DFT results

Sn3Ge3Si4 [Cm] by DFT-LDA → calculated highest occupied to lowest unoccupied eigenvalue gap 0.000 eV
WBa2O5 [Pnma], iron-on-tungsten substitution, 1 in every 4 substituted by r2SCAN meta-GGA → calculated highest occupied to lowest unoccupied eigenvalue gap 0.181 eV
Zn2CdO3 [I-4m2], aluminum-on-zinc substitution, 1 in every 10 substituted by GGA-PBEsol → calculated highest occupied to lowest unoccupied eigenvalue gap 0.000 eV
SrLa2SnO6 [P21/c], Nb substituting for Sn, 1 in 4 by CAM-B3LYP → calculated highest occupied to lowest unoccupied eigenvalue gap 4.652 eV, net spin magnetization integrated over the cell 1 μ_B, largest atomic spin magnetic moment 0.531 μ_B
Ga2In4P3Sb3 [P1] by GGA-PBEsol → calculated highest occupied to lowest unoccupied eigenvalue gap 0.090 eV
In8P3As5 [Cm] by DFT-LDA → calculated highest occupied to lowest unoccupied eigenvalue gap 0.000 eV
Ag3AsO4 (trisilver arsenate) [P-1], neutral arsenic interstitial, supercell of 32 atoms by GGA-PBEsol → calculated highest occupied to lowest unoccupied eigenvalue gap 0.000 eV
RaCuB2O5 [C2], Al substituting for Cu, 12.5% Al by DD-r²SCANH (remark: doubtful: the k-mesh, or the interpolation on it, may be too coarse) → calculated highest occupied to lowest unoccupied eigenvalue gap 0.654 eV
NiSn2F6, platinum-on-nickel substitution in a sheet, 1 in every 4 substituted by GGA-PBEsol → calculated highest occupied to lowest unoccupied eigenvalue gap 1.153 eV
Ga5InAs3Sb3 [Pmm2], neutral vacancy on the antimony sublattice (site 3 of 3), supercell of 24 atoms by r2SCAN meta-GGA → calculated highest occupied to lowest unoccupied eigenvalue gap 0.000 eV
scandium orthoaluminate perovskite, cobalt-on-scandium substitution, 1 in every 8 substituted by evGW@r²SCAN → calculated highest occupied to lowest unoccupied eigenvalue gap 4.699 eV
GaAuZr [Pnma] by r2SCAN meta-GGA → calculated highest occupied to lowest unoccupied eigenvalue gap 0.000 eV
gadolinium titanate pyrochlore, europium-on-gadolinium substitution, 1 in every 8 substituted by HSEsol → calculated highest occupied to lowest unoccupied eigenvalue gap 3.353 eV, net spin magnetization integrated over the cell 55 μ_B, largest atomic spin magnetic moment 6.902 μ_B
Cs2GeBr6 [Fm-3m], neutral Ge vacancy, 36-atom cell by r²SCAN+rVV10 → calculated highest occupied to lowest unoccupied eigenvalue gap 0.289 eV
monoclinic lanthanum monosilicate, niobium-on-silicon substitution, 1 in every 4 substituted by DSH → calculated highest occupied to lowest unoccupied eigenvalue gap 3.309 eV, net spin magnetization integrated over the cell 1 μ_B, largest atomic spin magnetic moment 0.363 μ_B
GaAg2BO4 [I-4], nickel-on-silver substitution (site 2 of 2), x_Ni = 25% by HSE06 hybrid DFT → calculated highest occupied to lowest unoccupied eigenvalue gap 1.002 eV, net spin magnetization integrated over the cell 1 μ_B, largest atomic spin magnetic moment 0.999 μ_B
InIrMg2O6 [R3], neutral iridium interstitial, supercell of 40 atoms by HISS (remark: not the ground state) → calculated highest occupied to lowest unoccupied eigenvalue gap 1.323 eV, net spin magnetization integrated over the cell 3 μ_B, largest atomic spin magnetic moment 0.629 μ_B
HgTe (mercury(II) telluride) [P3_221], cobalt-on-mercury substitution, x_Co = 16.7% by GGA-PBEsol → calculated highest occupied to lowest unoccupied eigenvalue gap 0.000 eV
CrW2Se4Te2 [P3m1], arsenic-on-selenium substitution (site 1 of 4), 1 in every 16 substituted by r²SCAN+rVV10 (remark: doubtful: the moment doesn't fit the electron count, so bands are partly filled on this k-mesh) → calculated highest occupied to lowest unoccupied eigenvalue gap 0.000 eV
In2NP [P3m1], neutral vacancy on the phosphorus sublattice (site 1 of 2), supercell of 32 atoms by r2SCAN meta-GGA → calculated highest occupied to lowest unoccupied eigenvalue gap 0.000 eV
Hg4SSeTe2 [I-42m], neutral vacancy on the mercury sublattice, supercell of 32 atoms by HSE06 hybrid DFT → calculated highest occupied to lowest unoccupied eigenvalue gap 0.000 eV
Y3La5Sb8 [R-3m] by HSE06 hybrid DFT → calculated highest occupied to lowest unoccupied eigenvalue gap 0.000 eV
FeZn5Hg3Se9 [Cm], two solute atoms near each other by HSE12s → calculated highest occupied to lowest unoccupied eigenvalue gap 0.898 eV, net spin magnetization integrated over the cell 8 μ_B, largest atomic spin magnetic moment 3.678 μ_B
Al4Ga2InN7 [R3m], neutral vacancy on the gallium sublattice (site 1 of 2), supercell of 42 atoms by HSEsol → calculated highest occupied to lowest unoccupied eigenvalue gap 0.735 eV, net spin magnetization integrated over the cell 3 μ_B, largest atomic spin magnetic moment 0.526 μ_B
CdHg3Zn4Te8 [Pmm2], neutral Te vacancy (next to 1 Cd, 2 Hg and 1 Zn), 32-atom cell by GGA-PBEsol → calculated highest occupied to lowest unoccupied eigenvalue gap 0.105 eV
AgInSe2 [R-3m] by r²SCAN+D3(BJ)-ATM → calculated highest occupied to lowest unoccupied eigenvalue gap 0.000 eV
SnPd5Se2, manganese-on-palladium substitution (10-fold site) in a sheet, 1 in every 20 substituted by BEEF-vdW (remark: doubtful: the moment doesn't fit the electron count, so bands are partly filled on this k-mesh) → calculated highest occupied to lowest unoccupied eigenvalue gap 0.000 eV
Ni2Pd2TiZr2As4 [P1], selenium-on-arsenic substitution (7-fold site), 1 in every 12 substituted by optB88-vdW → calculated highest occupied to lowest unoccupied eigenvalue gap 0.000 eV
Zn3CdMg2O6 [Pm], neutral cadmium interstitial, supercell of 24 atoms by GW (G0W0 from r²SCAN) → calculated highest occupied to lowest unoccupied eigenvalue gap 1.292 eV
VInCaF6 [P312], neutral fluorine interstitial, supercell of 27 atoms by HSE06 hybrid DFT → calculated highest occupied to lowest unoccupied eigenvalue gap 0.000 eV, net spin magnetization integrated over the cell 5 μ_B, largest atomic spin magnetic moment 1.469 μ_B
CrF5 (chromium(V) fluoride) [Pbcm] by HSEsol → calculated highest occupied to lowest unoccupied eigenvalue gap 2.853 eV, largest atomic spin magnetic moment 0.900 μ_B
Ba2LaRuO6 [R-3], F substituting for O, 1 in 18 by HSE06 hybrid DFT (remark: not the ground state) → calculated highest occupied to lowest unoccupied eigenvalue gap 0.269 eV, net spin magnetization integrated over the cell 8 μ_B, largest atomic spin magnetic moment 2.181 μ_B